Simulation summary

Rb₂UF₆ (rubidium hexafluorouranate(IV)) (Cmcm, #63); r²SCAN+U; ⟨q$_{Bader}$⟩(Rb): 0.92 e; ⟨q$_{Bader}$⟩(U): 2.87 e; ⟨q$_{Bader}$⟩(F): -0.78 e
LiGaSnF$_{6}$ (P312); DFT-r2SCAN; stiffness matrix element C$_{11}$: 96.7 GPa; stiffness matrix element C$_{12}$: 49.5 GPa; stiffness matrix element C$_{13}$: 52.3 GPa; stiffness matrix element C$_{33}$: 89.8 GPa; stiffness matrix element C$_{44}$: 32.1 GPa; stiffness matrix element C$_{15}$: -15.2 GPa